DFT results

DFT (r2SCAN) run on Sr4As2O (space group I4mm) finished: calculated band gap = 1.5 eV
hybrid DFT (HSE06) run on LiGe2P3 (space group Cm) (remark: doubtful) finished: calculated band gap = 0.2 eV
HSE12s run on zinc germanide (Zn2Ge3) (space group C2/m), in the Mg2Ge3 lattice finished: calculated band gap = 0.0 eV
DFT (r2SCAN) run on silver tin antimonide (AgSnSb) (space group P3m1), +1% (0001) biaxial strain finished: calculated band gap = 0.0 eV
GW (G0W0@r2SCAN) run on ZnY2SnN4 (space group I-42m) finished: calculated band gap = 1.6 eV
DFT (PBEsol) run on Be2Hf intermetallic (space group P6/mmm), +1.5% uniaxial strain parallel to [11-20] finished: calculated band gap = 0.0 eV
hybrid DFT (HSE06) run on molybdenum ditelluride (MoTe2) (space group P6_3mc) finished: calculated band gap = 0.0 eV; vs expt.: MoTe2 (2H): band gap = 1.0 eV (indirect)
AM05 run on CuNbO3 (space group C2/m), +4.5% uniaxial strain along [100] finished: calculated band gap = 1.2 eV; vs expt.: unstrained CuNbO3 (monoclinic, C2/m): band gap = 2.0 eV
hybrid DFT (HSE06) run on cobalt iodide (CoI3) (space group C2/m), -0.8% uniaxial strain parallel to [010] finished: calculated band gap = 1.6 eV
HSE06+D3(BJ) run on C5H4N2O3S2 (space group P-1), -3.6% (001) biaxial strain, out-of-plane dimension fixed finished: calculated band gap = 3.0 eV
DFT (LDA) run on gold tin antimonide (AuSnSb) (space group P4_222) finished: calculated band gap = 0.0 eV
DD-RSH-CAM run on C2H4N2O2 (space group P2_1/c), at 6 gigapascals finished: calculated band gap = 6.5 eV
evGW0@PBEsol run on O5 Si2 Zn1 (space group C2/c) finished: calculated band gap = 6.2 eV
hybrid DFT (HSE06) run on Cs2 Ni1 Pd1 Rb2 Se4 (space group Pmm2) finished: calculated band gap = 1.7 eV
GW (G0W0@PBEsol) run on Ge1 N8 Si2 Ti3 (space group Cm), at 10 gigapascals finished: calculated band gap = 2.0 eV
PBEsol+DMFT run on HfFe5 intermetallic (space group F-43m), +2% (001) biaxial strain, out-of-plane dimension fixed finished: calculated band gap = 0.0 eV